Calculated properties

Sn_3 cluster adsorbed on Mo(110), lowest-energy structure lying parallel to the surface by r²SCAN+rVV10 -> shortest Sn-Sn internuclear distance in the cluster 3.00 Å, shortest bond length to surface Mo 2.74 Å, Bader net charge on the supported cluster (positive = electron-deficient) -0.31 e, net Hirshfeld spin moment of the cluster 0.0 μB, metal–support adhesion energy of the whole cluster, with the free cluster held in its adsorbed shape (positive if bound) 9.78 eV
a 3-atom Sn cluster on Ru(0001), lowest flat-lying form by r²SCAN+rVV10 (remark: the program warned about an electronic state) -> shortest Sn-Sn internuclear distance in the cluster 3.13 Å, shortest bond length to surface Ru 2.66 Å, Bader net charge on the supported cluster (positive = electron-deficient) 0.84 e, net Hirshfeld spin moment of the cluster 0.0 μB, metal–support adhesion energy of the whole cluster, with the free cluster held in its adsorbed shape (positive if bound) 9.39 eV
Sn_6 cluster on α-cristobalite SiO2(101) with 4.9 single silanols per nm², most stable isomer not lying flat on the surface by r²SCAN+rVV10 -> shortest Sn-Sn internuclear distance in the cluster 2.86 Å, shortest bond length to surface H 2.95 Å, Bader net charge on the supported cluster (positive = electron-deficient) 0.13 e, net Hirshfeld spin moment of the cluster 0.0 μB, metal–support adhesion energy of the whole cluster, with the free cluster held in its adsorbed shape (positive if bound) 0.61 eV
a 2-atom Sn cluster on Ti(0001), lowest heaped or upright form by DFT (PBEsol) (remark: the program warned about an electronic state; the slab's magnetism may be an artefact) -> shortest Sn-Sn internuclear distance in the cluster 2.72 Å, shortest bond length to surface Ti 2.57 Å, net Hirshfeld spin moment of the cluster 0.9 μB, metal–support adhesion energy of the whole cluster, with the free cluster held in its adsorbed shape (positive if bound) 3.73 eV
a 2-atom Sn cluster on Ta(110), lowest flat-lying form by r²SCAN+rVV10 -> shortest Sn-Sn internuclear distance in the cluster 2.91 Å, shortest bond length to surface Ta 2.82 Å, Bader net charge on the supported cluster (positive = electron-deficient) -0.63 e, net Hirshfeld spin moment of the cluster 0.0 μB, metal–support adhesion energy of the whole cluster, with the free cluster held in its adsorbed shape (positive if bound) 6.52 eV
tin cluster (n = 5) on a bare alpha-phase Al2O3(0001) substrate, most stable isomer not lying flat on the surface by r²SCAN+rVV10 -> shortest Sn-Sn internuclear distance in the cluster 2.76 Å, shortest bond length to surface O 2.22 Å, Bader net charge on the supported cluster (positive = electron-deficient) 0.12 e, net Hirshfeld spin moment of the cluster 0.0 μB, metal–support adhesion energy of the whole cluster, with the free cluster held in its adsorbed shape (positive if bound) 3.55 eV
Sn_3 cluster on the clean AlN(10-10) surface, most stable isomer not lying flat on the surface by r²SCAN+rVV10 -> shortest Sn-Sn internuclear distance in the cluster 2.66 Å, shortest bond length to surface N 2.17 Å, Bader net charge on the supported cluster (positive = electron-deficient) -0.12 e, net Hirshfeld spin moment of the cluster 0.0 μB, metal–support adhesion energy of the whole cluster, with the free cluster held in its adsorbed shape (positive if bound) 3.29 eV
Sn3/H-Si(111), with one H on every top Si atom, lowest-energy structure lying parallel to the surface by r²SCAN+rVV10 -> shortest Sn-Sn internuclear distance in the cluster 2.83 Å, shortest bond length to surface H 3.15 Å, Bader net charge on the supported cluster (positive = electron-deficient) 0.07 e, net Hirshfeld spin moment of the cluster 1.9 μB, metal–support adhesion energy of the whole cluster, with the free cluster held in its adsorbed shape (positive if bound) 0.31 eV
Sn_3 on bare β-Mo2N-type tetragonal W2N(001), lowest-energy structure lying parallel to the surface by DFT (PBEsol) (remark: the surface is metastable, as it has a lower form) -> shortest Sn-Sn internuclear distance in the cluster 3.11 Å, shortest bond length to surface N 2.48 Å, Bader net charge on the supported cluster (positive = electron-deficient) 0.01 e, net Hirshfeld spin moment of the cluster 0.0 μB, metal–support adhesion energy of the whole cluster, with the free cluster held in its adsorbed shape (positive if bound) 8.97 eV
a 2-atom Sn cluster on bare NiSi(010), in the setting Pnma, whose b is the shortest axis, lowest form found, including any reaction with the surface by r²SCAN+rVV10 (remark: may include a change of the surface itself; it reacts with the surface, and a lower structure may well be missing; the thin slab distorts; the surface is metastable, as it has a lower form) -> shortest Sn-Sn internuclear distance in the cluster 3.62 Å, shortest bond length to surface Ni 2.58 Å, Bader net charge on the supported cluster (positive = electron-deficient) 0.75 e, net Hirshfeld spin moment of the cluster 0.0 μB, metal–support adhesion energy of the whole cluster, with the free cluster held in its adsorbed shape (positive if bound) 7.34 eV